Calculated properties

DFT-PBE run on α-WSi2, substitutional Mo on the W site (Mo_{W}), 1 in every 9 substituted finished: N(E) within ~0.4 eV of EF = 0.137 states/eV per atom
DFT-PBE run on tetragonal Ga5CoY [P4/mmm], neutral missing Y atom (v_{Y}), supercell of 28 atoms finished: N(E) within ~0.4 eV of EF = 0.396 states/eV per atom